Calculated properties

Task: estimate the HSE06 result for an adatom of S on free-standing monolayer 1T-PtS2 (remark: such values missed their lab check).
Answer: donor level (0/+1) above E_v -0.01 eV, donor level (0/+1) below E_c 2.70 eV and absolute (+1/0) transition level (vacuum level = 0) -7.03 eV

Task: estimate the r2SCAN result for the Cl_{C} defect in 4H-SiC (on the hexagonal site of C, net spin 1 μB at charge 0 and 0 μB at charge -1) (remark: this method missed its lab check).
Answer: acceptor level (−1/0) above E_v 2.41 eV and acceptor level (−1/0) below E_c 0.20 eV

Q: What does dielectric-dependent range-separated hybrid r2SCAN give for Mo_Te defect in a free-standing 2H-MoTe2 monolayer (remark: such values missed their lab check)?
A: The double donor level (+1/+2) above E_v is -0.17 eV, the double donor level (+1/+2) below E_c is 2.07 eV, the absolute (+2/+1) transition level (vacuum level = 0) is -5.57 eV, the donor level (0/+1) above E_v is 0.56 eV, the donor level (0/+1) below E_c is 1.35 eV and the absolute (+1/0) transition level (vacuum level = 0) is -4.84 eV.

Task: estimate the DD-r2SCAN result for the Ta_{Ge} defect in alpha-Ge (net spin 1 μB at charge 0 and 2 μB at charge -1).
Answer: acceptor level (−1/0) above E_v 0.24 eV and acceptor level (−1/0) below E_c 0.46 eV